First-principles data

At the rev-vdW-DF2 level, ordered Si0.5Ge0.5 (R-3m, rhombohedral) shows a computed energy gap of 0.36 eV. When Si0.5Ge0.5 (alloy, amorphous) is measured, the optical gap is 1.45 eV (film, hydrogenated a-Si,Ge:H, about 50 at.% Ge, glow discharge, Tauc plot).
According to HSE06, diamond cubic Si has a computed energy gap of 1.17 eV. In experiments on it, the band gap is 1.11 eV (diamond, 298 K).
According to GFN1-xTB (tight binding), W2SSe3 (P-3m1) (P-3m1 order with 20% unlike pairs) has a computed energy gap of 0.87 eV.
At the PBE level, WMo3Se8 (P-6m2) (+0.5% biaxial strain in the (0001) plane) shows a computed energy gap of 0.84 eV.
At the LAK level, ordered Mg3Sb1.5As0.5 (R-3m, rhombohedral) shows a computed energy gap of 0.46 eV.
At the PBEsol level, ordered Ta0.5Nb0.5W (F-43m, cubic) (at 6 GPa) shows a computed energy gap of 0.00 eV.
According to PBE, ordered PbHf0.5Ti0.5O3 (P4/mmm, tetragonal) has a computed energy gap of 1.68 eV.
At the MS2 level, ordered In0.4Ga0.4Al0.2P (F222, orthorhombic) shows a computed energy gap of 1.82 eV.